Simulation summary

At the r2SCAN level, the (201) facet of Sc8OsPt2 intermetallic in C2/m shows a work function φ of 2.88 eV. At the r2SCAN level, the (100) facet of Cu4Au5 intermetallic in I4/mmm shows a work function φ of 4.87 eV. At the r2SCAN level, the (001) YSiH surface in Cmcm shows a work function φ of 3.44 eV. According to r2SCAN, the (10-11) facet of ScMn6Sn6 intermetallic in P6/mmm has a work function φ of 4.35 eV. At the r2SCAN level, the (001) facet of terbium manganese germanide TbMn2Ge2 in I4/mmm shows a work function φ of 3.12 eV. According to r2SCAN, the (10-13) facet of Lu2Pd3Ga intermetallic in P-3m1 has a work function φ of 3.83 eV. According to r2SCAN, the (001) facet of Ta4NiAl intermetallic in P4/mcc (no spin) has a work function φ of 4.38 eV. According to r2SCAN, the (11-2) facet of V13Re2 intermetallic in P-1 has a work function φ of 4.71 eV. According to r2SCAN, the (10-11) facet of PdBi intermetallic in P63/mmc has a work function φ of 4.40 eV. According to r2SCAN, the (01-12) facet of Mn5Co6Ga intermetallic in P-3m1 has a work function φ of 4.07 eV. According to r2SCAN+rVV10, the (111) facet of lithium zirconium sulfide LiZr2S4 in Fd-3m has a work function φ of 4.14 eV. According to r2SCAN, the (112) Ti5GeSi2 surface in I4/mcm has a work function φ of 3.44 eV. According to r2SCAN, the (11-1) facet of cerium niobium oxide Ce5Nb2O12 in C2/m has a work function φ of 2.49 eV. At the r2SCAN level, the (130) Ti3GeN surface in Cmcm shows a work function φ of 4.03 eV. According to r2SCAN, the (013) facet of SmMg2Ga4 intermetallic in Immm has a work function φ of 3.81 eV. At the r2SCAN level, the (110) facet of Zr5AlPb2 intermetallic in I4/mcm shows a work function φ of 4.22 eV. At the r2SCAN level, the (010) facet of La2Cu4Zn5 intermetallic in Fmmm shows a work function φ of 2.80 eV. At the r2SCAN level, the (103) facet of CaHo2Zn3 intermetallic in P4/mmm shows a work function φ of 3.50 eV. According to r2SCAN+D4, the (001) facet of niobium platinum telluride Nb2PtTe6 in C2/m has a work function φ of 5.10 eV. According to r2SCAN, the (10-10) facet of NbSn intermetallic in P63/mmc has a work function φ of 4.33 eV. At the r2SCAN level, the (121) facet of NiZn4 intermetallic in I4/m (no spin) shows a work function φ of 4.67 eV. At the r2SCAN+rVV10 level, the (015) facet of vanadium gallium carbide V5GaC2 in Immm shows a work function φ of 3.92 eV. At the r2SCAN level, the (111) ordered Mg0.2Zn0.8Ag surface in P4/mmm shows a work function φ of 4.35 eV. According to r2SCAN, the (02-21) facet of Hf2NiAl3 intermetallic in R-3m has a work function φ of 4.06 eV. At the r2SCAN level, the (11-28) surface of CdMoN2 in P63/mmc shows a work function φ of 4.42 eV. At the r2SCAN level, the (110) facet of Ta5W4 intermetallic in I4/mmm shows a work function φ of 4.87 eV. At the r2SCAN level, the (061) facet of cobalt aluminum boride Co3Al2B2 in Cmmm shows a work function φ of 4.81 eV. According to r2SCAN, the (11-1) facet of holmium iridium silicide Ho2Ir2Si in C2/c has a work function φ of 3.37 eV. According to r2SCAN, the (211) facet of Ti4V3 intermetallic in P21/m has a work function φ of 4.31 eV. According to r2SCAN, the (310) facet of vanadium carbide V5C2 in C2/c has a work function φ of 4.03 eV. At the r2SCAN level, the (010) facet of barium rhodium silicide BaRh2Si9 in C2/c shows a work function φ of 4.41 eV. At the r2SCAN level, the (110) facet of TaZn2Al intermetallic in P4/mmm shows a work function φ of 4.27 eV.